Computed values

PET-OMat-S (machine-learned potential) run on zinc-blende Si₀.₅Ge₀.₅ finished: volume per atom = 22.0 Å^3/atom
PBE+D3(BJ) run on SbAlSe₃ (space group P3m1, no. 156), Ti at the Sb position (Ti_Sb), doped with 14.3% titanium finished: cell parameter a = 3.915 Å, c-axis lattice parameter = 9.661 Å, average distance from the dopant site to its 6 nearest neighbors = 2.604 Å, change in average atomic volume = -1.619 %
GGA-PBE run on M'-type yttrium tantalate, (010) facet, 11.1-Å-thick slab finished: IP = 7.55 eV
r²SCAN run on Ga₂BAs₃ (space group P3m1, no. 156), neutral B-site vacancy (V_B), 24-atom supercell, referenced to the pure elements (remark: doubtful) finished: defect formation enthalpy ΔHf = 0.79 eV
GGA-PBEsol run on NbZrTi₂Si₄ (space group Pm, no. 6), Ge at the Si position (Ge_Si) (site 1 of 4), doped with 25% germanium finished: cell parameter a = 5.099 Å, b-axis length = 3.689 Å, c-axis lattice parameter = 6.653 Å, average distance from the dopant site to its 9 nearest neighbors = 2.642 Å, change in average atomic volume = 1.825 %
r²SCAN run on Zr₂CSi (space group Pmc2₁, no. 26), neutral Si-site vacancy (V_Si), 32-atom supercell, referenced to the pure elements (remark: doubtful: it includes the strain energy of another functional's geometry) finished: defect formation enthalpy ΔHf = 1.03 eV
GGA-PBE run on Sr3CrN3 (space group P63/m) finished: volume per atom = 19.8 Å^3/atom
r²SCAN+D3(BJ) run on ordered SrSe₀.₂₅S₀.₇₅ (space group Pm3̄m, no. 221) finished: orientationally averaged effective hole mass (harmonic average) = 0.519 m_e, polycrystalline shear modulus in the Voigt-Reuss-Hill approximation = 34.99 GPa, Hill-averaged Young's modulus = 85.86 GPa, maximum phonon frequency at Γ (simulation cell) = 211.6 cm^-1, mixing energy relative to SrSe and SrS in the Fm3̄m structure = 11.07 meV atom⁻¹, Poisson's ratio (Hill) = 0.227
LDA run on ZnTe (zinc telluride) (space group F4̄3m, no. 216), (110) facet, 8.7-Å-thick slab finished: calculated band-gap energy = 2.08 eV; vs expt.: bulk ZnTe (cubic, F-43m): band gap 2.26 eV (300 K)
r²SCAN run on Cr2TiS4 (space group C2/m) (remark: doubtful: it includes the strain energy of another functional's geometry) finished: heat of formation = -1.21 eV per atom
LDA run on TaSnSe4 (space group P2/m), sheet, 1 layer (remark: doubtful: it includes the strain energy of another functional's geometry) finished: heat of formation = -0.46 eV per atom
MACE-MPA-0 (machine-learned potential) run on Sn2Si5Ge7 (space group Cm), B substituting for Si (site 3 of 3), 1 in 10 finished: substitution energy = 1.37 eV
r²SCAN run on WMoSTe₃ (space group P3m1, no. 156), neutral Mo-site vacancy (V_Mo), 24-atom supercell, referenced to the pure elements (remark: doubtful: it includes the strain energy of another functional's geometry) finished: defect formation enthalpy ΔHf = 3.86 eV
HSE06@PBE run on SnO (tin monoxide) (space group Pmn2₁, no. 31), free-standing 2D crystal, thickness 1 layer finished: electron affinity (EA) = 2.70 eV; vs expt.: SnO (P4/nmm): electron affinity 3.8 eV (printed film about 4 nm thick, UPS)
r²SCAN run on TaTi₃Si₃Ge (space group Pmm2, no. 25) finished: cell parameter a = 3.597 Å, b-axis length = 4.482 Å, c-axis lattice parameter = 7.513 Å
r²SCANh run on PbSrHfTiO6 (space group Pmm2), Zr substituting for Hf, 1 in 4 finished: calculated maximum bandgap in the neighbourhood of the Fermi energy = 3.563 eV, calculated E_gap (HOMO-LUMO) = 3.563 eV
GGA-PBEsol run on WC-type tantalum carbide, (112̄0) facet, 4.5-Å-thick slab finished: ⟨dNN⟩ = 2.096 Å, slab thickness d between the centres of the outermost atoms = 2.769 Å, shortest interatomic distance = 2.043 Å
r²SCAN+D4 run on Ag₃Sb (space group Pmmn, no. 59), (100) facet, 9.8-Å-thick slab finished: DOS near EF (about ±0.2 eV) = 0.152 states/eV per atom
GGA-PBEsol run on Ta₃Nb₃C₂N (space group P3, no. 143) finished: DOS near EF (about ±0.4 eV) = 0.364 states/eV per atom
HSE03 run on HgMg₃S₃Se (space group P3m1, no. 156) finished: calculated lowest direct band-gap energy E_dir = 1.967 eV
r²SCAN run on GaAl₂Sb₂As (space group Imm2, no. 44), (100) facet, 8.6-Å-thick slab finished: calculated lowest direct band-gap energy E_dir = 1.355 eV
GGA-PBEsol run on ThOs₂Si₂ (space group I4/mmm, no. 139), (100) facet, 4.2-Å-thick slab finished: DOS near EF (about ±0.2 eV) = 0.888 states/eV per atom
vdW-DF-cx run on Cd₃ZnSSe₃ (space group R3m, no. 160), neutral Zn-site vacancy (V_Zn), calculated in a cell of 32 atoms (remark: doubtful: the moment doesn't fit the electron count, so bands are partly filled on this k-mesh) finished: M_tot per cell = 0.615 Bohr magnetons, max. atomic spin moment ms = 0.096 Bohr magnetons
GGA-PBE run on Nb2AlC MAX phase (space group P63/mmc), (10-10) surface, 8.1 Å film finished: γ_surf = 2.78 J m-2